First-principles data

crystal; space group; case; method; remark; result
CH₃C(C)CHC(CH)CH₃(ads) → CH₃C(CH)CHC(C)CH₂(ads) + H(ads) on the Ru(10-15) surface; -; -; RPBE//rev-vdW-DF2; -; activation barrier relative to the adsorbed reactant 0.12 eV
bare Au(111); -; ordered monolayer of the phosphonic acid C6H7O3P (R-PO(OH)2 → RPO3H* + ½ H2, R = phenyl), 3.43 molecules per nm², 1 per cell; BEEF-vdW on rev-vdW-DF2 geometries; "not checked against measurements; without the herringbone reconstruction"; "ΔE_rxn per molecule (vs uncoated surface + gas, negative if favourable) -0.26 eV; work function Φ of the uncoated substrate 5.35 eV"
Dy-doped polar orthorhombic ZrO₂ (Pca2₁) with Dy on 18.8% of cation sites and charge-compensating vacancies on 4.69% of O sites; -; at zero stress, single quasirandom Zr₂₆Dy₆O₆₁ supercell without domain walls, tensor axes: 1 long axis, 3 along P (P = 0 in fluorite); HSE06; "not checked against measurements; the polar phase is strongly distorted; a more distorted form of the stress-free polar phase is lower"; "elastic stiffness constant C44 66 GPa; elastic stiffness constant C55 53 GPa; elastic stiffness constant C66 74 GPa"
amorphous HfF₄; -; reaction Hf* + 4 F* + C2H6(g) → Hf vacancy + HfF3(C2H5)(g) + HF(g) at a top Hf atom (originally bonded to 6 F), cell area 1.39 nm²; rev-vdW-DF2//r2SCAN+rVV10; "r2SCAN+rVV10 missed its lab check on which materials etch; one site of one small amorphous model"; overall reaction energy per atom removed 4.50 eV
rock-salt TiC; Fm-3m; vanadium (V, which isn't a vacancy) on Ti's site; PBEsol; not checked against measurements; diagonal component of the isotropic elastic dipole tensor, P_11 = P_22 = P_33 (positive for lattice expansion) -4.5 eV
amorphous InGaZnO₄; -; "O atom (bonded to 2 In and 2 Ga; 3.15 Å from the defect) at an O vacancy (charge 0; the missing O was bonded to 1 In, 1 Ga and 2 Zn; nearest metals Zn at 1.5 Å, Ga at 2.0 Å, Zn at 2.3 Å, In at 2.9 Å and Ga at 3.3 Å)"; LAK on r2SCAN geometries; "such values missed their lab check; a learned potential made the glass"; ¹⁷O quadrupole coupling constant (C_Q) -2.01 MHz
clean W(110); -; "C atom (in C3H7Si; bonded to 2 H, C and Si) of reacted Si(nPr)Cl3 (split into C3H7Si (on W) and 3 × Cl (on W)), coverage 0.88 × 10¹⁴ cm⁻²"; r2SCAN ΔSCF on r2SCAN+rVV10 geometries; "not checked against measurements; other products may be lower"; "core-level C 1s binding-energy shift (relative to C bonded to 2 H, C and Si in gaseous Si(nPr)Cl3, after adding the adsorbate-free surface's work function) -1.71 eV; initial-state part of the C 1s shift (relative to C bonded to 2 H, C and Si in gaseous Si(nPr)Cl3, after adding the adsorbate-free surface's work function) 0.40 eV; final-state (screening) part of the C 1s shift (relative to C bonded to 2 H, C and Si in gaseous Si(nPr)Cl3, after adding the adsorbate-free surface's work function) -2.11 eV"
I4/mmm Pt2Si(112) with 14.6 O atoms per nm², deposited at random and annealed; -; mean of 2 samples, 137 Å² surface cell; r2SCAN; -; "mean Pt-O bond length between added atoms and substrate 2.09 Å; mean Si-O bond length between added atoms and substrate 1.65 Å"
clean Mo(110); -; aniline adsorbed, supercell area of 1.12 nm²; r2SCAN+rVV10; -; "adsorption-induced change in cell dipole moment, positive with the positive end outward 0.70 e Å; work-function shift on adsorption -1.18 eV; ΔE_ZPE of adsorption -0.07 eV; harmonic adsorption entropy at 250 °C and 1 bar -211 J/(mol K)"
a-In–Ga–Zn–O with cation ratio In:Ga:Zn = 3:1:1; -; "In atom (bonded to 5 O; 2.78 Å from the defect) at interstitial H (charge +1; as a hydroxyl; nearest metals In at 2.5 Å, Ga at 2.6 Å, In at 2.7 Å, In at 2.7 Å and In at 2.8 Å)"; r2SCAN; "such values missed their lab check, which had only other elements; a learned potential made the glass"; "C_Q(¹¹⁵In) -331 MHz; asymmetry parameter η of the electric field gradient tensor 0.42"
host Si-O bond close to the interface of an amorphous SiO₂ film on amorphous InGaZnO₄; -; 0.1 Å into the amorphous InGaZnO4 from interface 2, total charge 0, reaction: Si-O + H2O → Si-OH + H-O; RPBE + transition-state theory with a kT/h prefactor; "one path at one site in one model; the products have a lower arrangement; not checked against measurements"; "zero-point-corrected log10 of the reverse reaction rate in s⁻¹ at 125 °C 4.1; zero-point-corrected log10 of the reverse reaction rate in s⁻¹ at 400 °C 8.0"
amorphous In-Ga oxide (In:Ga = 2:1); -; O atom (bonded to 3 In at 2.08 to 2.12 Å), defect-free, quenched sample 1; r2SCAN; "such values missed their lab check; a learned potential made the glass"; "¹⁷O quadrupole coupling constant (C_Q) 4.55 MHz; asymmetry parameter η of the electric field gradient tensor 0.52"